We ran harmonic transition-state theory on optB88-vdW//rev-vdW-DF2 on the reaction AlH(CH3)2* → AlH(CH3)* + CH3* on the Al/Sc termination of Al3Sc(111) precovered by CH3 at 8.6 per nm² (periodic surface cell of 1.16 square nanometres) (remark: the same calculation in rev-vdW-DF2 missed its lab check on clean surfaces' barriers; the layer rearranges into a higher form than its reference, and a lower one may exist) and found that its log10 of the backward rate constant in s⁻¹ (300 °C, per site at unit coverages) is 7.8. We ran r²SCAN+rVV10//rev-vdW-DF2 on CH2N(CH)CH2* dissociation into CH2NCH2* and CH* on Pt(111) (remark: the same calculation in rev-vdW-DF2 missed its lab check) and found that its activation barrier from the adsorbed reactant is 0.74 eV. We ran DFT-HSE06 on extra O atom at an interstitial site near the amorphous Al2O3/amorphous In3GaZn2O8 interface (6.2 Å into the amorphous In3GaZn2O8 from interface 2, bonded to 1 In + 2 O at charge +2, bonded to 2 In + 1 Zn at charge -2, Fermi level at the VBM of amorphous In3GaZn2O8, against O2 molecules) (remark: one site in one model; not converged with the cell's size; not checked against measurements) and found that its formation energy (charge +2) is -1.55 eV. We ran r²SCAN on HSE06 geometries on Al on Si's site next to Sc on Si's site in 4H-SiC (P63mc) (4H polytype, charge -1, spin 1/2, on the hexagonal site of Si and the quasi-cubic site of Si, about Cs symmetry, nucleus: C with 2 Si at 1.83 Å, 1 Al at 1.99 Å and 1 Sc at 2.14 Å, with the most spin) (remark: in a test radical the isotropic part was over 25% off the all-electron value) and found that its isotropic ¹³C hyperfine coupling a is 95.1 MHz and its axial ¹³C hyperfine coupling b (A∥ = a + 2b) is 55.6 MHz.